Computed values

Formula  Space group  Theory  Result
K<sub>3</sub>SbSe<sub>4</sub>  I-43m, No. 217  r2SCAN  optical permittivity ε<sub>opt</sub> 4.51
barium yttrium selenide BaY<sub>2</sub>Se<sub>4</sub>  Pnma, No. 62  r2SCAN  optical permittivity ε<sub>opt</sub> 6.17
hafnium titanium sulfide HfTi<sub>2</sub>S<sub>6</sub>  P2<sub>1</sub>/m, No. 11  r2SCAN  optical permittivity ε<sub>opt</sub> 11.05; lowest zone-center optical phonon frequency 31 cm⁻¹; highest optical phonon frequency for q → 0 including the nonanalytic term 381 cm⁻¹; average polar-mode frequency ⟨ω⟩ 92 cm⁻¹
TiSr<sub>2</sub>GeO<sub>6</sub>  P4/mmm, No. 123  r2SCAN  optical permittivity ε<sub>opt</sub> 4.86; lowest zone-center optical phonon frequency 98 cm⁻¹; highest optical phonon frequency for q → 0 including the nonanalytic term 784 cm⁻¹; ω<sub>min</sub> of the polar optical modes 98 cm⁻¹; birefringence Δn at zero frequency 7.03
Li<sub>4</sub>BN<sub>5</sub>  Cmmm, No. 65  HSE06  optical permittivity ε<sub>opt</sub> 2.68; lowest zone-center optical phonon frequency 128 cm⁻¹; highest optical phonon frequency for q → 0 including the nonanalytic term 2262 cm⁻¹
rubidium barium bromide RbBaBr<sub>3</sub>  R3c, No. 161  r2SCAN  optical permittivity ε<sub>opt</sub> 2.59
ZnBe(CN2)2  C222  r2SCAN  optical permittivity ε<sub>opt</sub> 3.55; lowest zone-center optical phonon frequency 171 cm⁻¹; highest optical phonon frequency for q → 0 including the nonanalytic term 2281 cm⁻¹
K2GeAs2  Ibam  r2SCAN  optical permittivity ε<sub>opt</sub> 6.13
palladium platinum phosphide PdPtP<sub>4</sub>  P2<sub>1</sub>/c, No. 14  r2SCAN  optical permittivity ε<sub>opt</sub> 19.39
Rb2ZrF6  P-3m1  r2SCAN  optical permittivity ε<sub>opt</sub> 2.20
BiTe<sub>2</sub>O<sub>5</sub>Cl  P4/mmm, No. 123  r2SCAN  optical permittivity ε<sub>opt</sub> 7.08
zirconium tin sulfide ZrSn<sub>2</sub>S<sub>6</sub>  C2/m, No. 12  r2SCAN  optical permittivity ε<sub>opt</sub> 7.36
lithium aluminum fluoride LiAlF<sub>4</sub>  P4/mmm, No. 123  r2SCAN  optical permittivity ε<sub>opt</sub> 1.63; lowest zone-center optical phonon frequency -147 cm⁻¹; highest optical phonon frequency for q → 0 including the nonanalytic term 970 cm⁻¹
CaCS<sub>3</sub>  R-3c, No. 167  HSE06  optical permittivity ε<sub>opt</sub> 4.21; lowest zone-center optical phonon frequency -55 cm⁻¹; highest optical phonon frequency for q → 0 including the nonanalytic term 981 cm⁻¹
palladium vanadium oxide PdV<sub>2</sub>O<sub>6</sub>  P2/m, No. 10  r2SCAN  optical permittivity ε<sub>opt</sub> 4.90; lowest optic-mode frequency ω<sub>opt</sub>,min -22 cm⁻¹; highest optical phonon frequency for q → 0 including the nonanalytic term 1019 cm⁻¹; maximum refractive index n over all polarization directions 2.51; maximum principal-axis Born charge Z* for V 5.94 e
potassium sodium copper oxide KNa<sub>2</sub>CuO<sub>2</sub>  I4mm, No. 107  r2SCAN  optical permittivity ε<sub>opt</sub> 3.15; lowest optic-mode frequency ω<sub>opt</sub>,min 96 cm⁻¹; highest optical phonon frequency for q → 0 including the nonanalytic term 713 cm⁻¹; vibrational frequency of sodium moving in phase with its own copies 220 cm⁻¹
Ca2CdSb2  Cmc21  r2SCAN  optical permittivity ε<sub>opt</sub> 10.98
NaPO3  P21  r2SCAN  optical permittivity ε<sub>opt</sub> 2.31
sodium vanadium molybdenum oxide NaVMoO<sub>6</sub>  P2<sub>1</sub>/m, No. 11  r2SCAN  optical permittivity ε<sub>opt</sub> 3.93; lowest zone-center optical phonon frequency 60 cm⁻¹; highest optical phonon frequency for q → 0 including the nonanalytic term 1029 cm⁻¹; ω<sub>min</sub> of the polar optical modes 64 cm⁻¹; birefringence Δn at zero frequency 2.26
scandium selenide Sc<sub>2</sub>Se<sub>3</sub>  R-3m, No. 166  r2SCAN  optical permittivity ε<sub>opt</sub> 7.39; lowest optic-mode frequency ω<sub>opt</sub>,min 62 cm⁻¹; highest optical phonon frequency for q → 0 including the nonanalytic term 307 cm⁻¹; maximum refractive index n over all polarization directions 2.91; maximum principal-axis Born charge Z* for Sc 4.34 e
TlAs4O6(N3)  P6/mmm  r2SCAN  optical permittivity ε<sub>opt</sub> 3.71
cesium lutetium gallium fluoride CsLuGaF<sub>7</sub>  P4mm, No. 99  r2SCAN  optical permittivity ε<sub>opt</sub> 2.12; lowest zone-center optical phonon frequency -70 cm⁻¹; highest optical phonon frequency for q → 0 including the nonanalytic term 693 cm⁻¹
KNaSO4  P3  r2SCAN  optical permittivity ε<sub>opt</sub> 2.25; lowest optic-mode frequency ω<sub>opt</sub>,min 53 cm⁻¹; highest optical phonon frequency for q → 0 including the nonanalytic term 1248 cm⁻¹; dielectric factor 1/ε∞ − 1/ε0 in the Fröhlich coupling 0.295
hafnium nitride Hf<sub>3</sub>N<sub>4</sub>  R-3m, No. 166  r2SCAN  optical permittivity ε<sub>opt</sub> 8.81